Calculated properties

Crystal & Symmetry & Method & Result \\
\hline
CuNbS3 & Cmcm & r2SCAN meta-GGA & plasma energy ħω_p 1.05 eV; root-mean-square Fermi velocity 3.09 ×10⁵ m/s; figure of merit ρ_0λ 141 ×10⁻¹⁶ Ω m²; minimum plasma frequency 0.88 eV; maximum plasma frequency 1.28 eV; ρλ along the most favorable axis 99.2 ×10⁻¹⁶ Ω m² \\
Au4InGaSn2 & Imma & r2SCAN meta-GGA & plasma energy ħω_p 8.02 eV; root-mean-square Fermi velocity 11.4 ×10⁵ m/s; figure of merit ρ_0λ 9.33 ×10⁻¹⁶ Ω m²; minimum plasma frequency 7.95 eV; maximum plasma frequency 8.13 eV; ρλ along the most favorable axis 9.30 ×10⁻¹⁶ Ω m² \\
monoclinic ReO2 & P21/c & r2SCAN meta-GGA & plasma energy ħω_p 0.44 eV; root-mean-square Fermi velocity 1.08 ×10⁵ m/s; figure of merit ρ_0λ 292 ×10⁻¹⁶ Ω m²; minimum plasma frequency 0.40 eV; maximum plasma frequency 0.48 eV; ρλ along the most favorable axis 250 ×10⁻¹⁶ Ω m² \\
Ni2ZrHf3 & #63 & r2SCAN meta-GGA & plasma energy ħω_p 2.11 eV; root-mean-square Fermi velocity 2.09 ×10⁵ m/s; figure of merit ρ_0λ 25.3 ×10⁻¹⁶ Ω m²; minimum plasma frequency 1.85 eV; maximum plasma frequency 2.28 eV; ρλ along the most favorable axis 23.3 ×10⁻¹⁶ Ω m² \\
RuMg2Er2 & #139 & r2SCAN meta-GGA & plasma energy ħω_p 4.63 eV; root-mean-square Fermi velocity 6.44 ×10⁵ m/s; figure of merit ρ_0λ 15.5 ×10⁻¹⁶ Ω m²; minimum plasma frequency 4.29 eV; maximum plasma frequency 5.25 eV; ρλ along the most favorable axis 11.6 ×10⁻¹⁶ Ω m² \\
LaNiPdGe2 & P4/nmm & r2SCAN meta-GGA & plasma energy ħω_p 4.33 eV; root-mean-square Fermi velocity 4.78 ×10⁵ m/s; figure of merit ρ_0λ 13.0 ×10⁻¹⁶ Ω m²; minimum plasma frequency 3.02 eV; maximum plasma frequency 4.86 eV; ρλ along the most favorable axis 10.6 ×10⁻¹⁶ Ω m² \\
Pt2Ca5 & #15 & r2SCAN meta-GGA & plasma energy ħω_p 2.61 eV; root-mean-square Fermi velocity 3.71 ×10⁵ m/s; figure of merit ρ_0λ 28.7 ×10⁻¹⁶ Ω m²; minimum plasma frequency 2.17 eV; maximum plasma frequency 2.95 eV; ρλ along the most favorable axis 23.9 ×10⁻¹⁶ Ω m² \\
WV2Ti & #123 & r2SCAN meta-GGA & plasma energy ħω_p 5.82 eV; root-mean-square Fermi velocity 4.90 ×10⁵ m/s; figure of merit ρ_0λ 7.63 ×10⁻¹⁶ Ω m²; minimum plasma frequency 5.71 eV; maximum plasma frequency 6.03 eV; ρλ along the most favorable axis 7.01 ×10⁻¹⁶ Ω m² \\
Cu7Si & #225 & r2SCAN meta-GGA & plasma energy ħω_p 5.99 eV; root-mean-square Fermi velocity 8.40 ×10⁵ m/s; figure of merit ρ_0λ 12.1 ×10⁻¹⁶ Ω m² \\
Sn5Sc2 & #59 & r2SCAN meta-GGA & plasma energy ħω_p 4.35 eV; root-mean-square Fermi velocity 6.66 ×10⁵ m/s; figure of merit ρ_0λ 18.6 ×10⁻¹⁶ Ω m²; minimum plasma frequency 2.73 eV; maximum plasma frequency 5.13 eV; ρλ along the most favorable axis 13.6 ×10⁻¹⁶ Ω m² \\
Al2Mn2LaC & #123 & r2SCAN meta-GGA & plasma energy ħω_p 2.67 eV; root-mean-square Fermi velocity 3.39 ×10⁵ m/s; figure of merit ρ_0λ 26.4 ×10⁻¹⁶ Ω m²; minimum plasma frequency 2.37 eV; maximum plasma frequency 2.80 eV; ρλ along the most favorable axis 25.3 ×10⁻¹⁶ Ω m² \\
gamma′-Co3W & - & r2SCAN meta-GGA & plasma energy ħω_p 3.45 eV; root-mean-square Fermi velocity 3.98 ×10⁵ m/s; figure of merit ρ_0λ 19.5 ×10⁻¹⁶ Ω m²; transport spin polarization -10 % \\
In2AgHf & #123 & r2SCAN meta-GGA & plasma energy ħω_p 4.76 eV; root-mean-square Fermi velocity 7.32 ×10⁵ m/s; figure of merit ρ_0λ 17.3 ×10⁻¹⁶ Ω m²; minimum plasma frequency 4.52 eV; maximum plasma frequency 5.21 eV; ρλ along the most favorable axis 14.3 ×10⁻¹⁶ Ω m² \\
In7AuLa2 & #99 & r2SCAN meta-GGA & plasma energy ħω_p 2.87 eV; root-mean-square Fermi velocity 5.43 ×10⁵ m/s; figure of merit ρ_0λ 35.8 ×10⁻¹⁶ Ω m²; minimum plasma frequency 1.79 eV; maximum plasma frequency 3.27 eV; ρλ along the most favorable axis 28.6 ×10⁻¹⁶ Ω m² \\
ZrAgBa2Te5 & #36 & r2SCAN+rVV10 & plasma energy ħω_p 1.59 eV; root-mean-square Fermi velocity 2.78 ×10⁵ m/s; figure of merit ρ_0λ 56.7 ×10⁻¹⁶ Ω m²; minimum plasma frequency 0.92 eV; maximum plasma frequency 2.05 eV; ρλ along the most favorable axis 36.0 ×10⁻¹⁶ Ω m² \\
UPH & #187 & r2SCAN meta-GGA & plasma energy ħω_p 0.64 eV; root-mean-square Fermi velocity 2.31 ×10⁵ m/s; figure of merit ρ_0λ 299 ×10⁻¹⁶ Ω m²; minimum plasma frequency 0.51 eV; maximum plasma frequency 0.84 eV; ρλ along the most favorable axis 177 ×10⁻¹⁶ Ω m² \\